First-principles data

HSE06 run on α-quartz SiO₂ [P3₂21, trigonal], Si vacancy defect (Vac_Si), spin-polarized, total moment 0 μB at charge state 0 and 1 μB at charge state -1, not the lowest-energy structure but a metastable one at charge state -1 (remark: a lower electronic state was found; one charge is never the lowest (negative U); one vibration describes it poorly; such values missed their lab check) finished: mean number of phonons emitted (Huang–Rhys factor) on relaxing in charge state 0 from the charge -1 geometry = 47, 1D effective phonon energy ħΩ, charge 0, 0/-1 CCD = 74 meV, 1D effective phonon energy ħΩ, charge -1, 0/-1 CCD = 21 meV